{"compound": "stack of MoS2, MoS2 and WS2 (bottom to top) in AbA BaB CbC stacking", "system": "sites lettered from the bottom, anions in capitals, strained to a common lattice", "method": "r2SCAN+rVV10", "remark": "not checked against measurements", "electron transfer upward from layer 1 to layer 2 [×10¹² cm⁻²]": -0.05, "electron transfer upward from layer 2 to layer 3 [×10¹² cm⁻²]": -2.61}